First-principles data

According to r2SCAN meta-GGA, a free-standing 0.92 nm diameter [2-1-10] nanowire of TaN (P$\bar{6}$m2) (18-atom Ta$_{9}$N$_{9}$ repeat unit) (remark: magnetic here, unlike the bulk, perhaps spuriously) has an average relaxation-induced bond strain with respect to the ideal as-cut geometry of -2.9 % and a maximum transverse internuclear separation d$_{max}$ in the wire of 8.6 Å.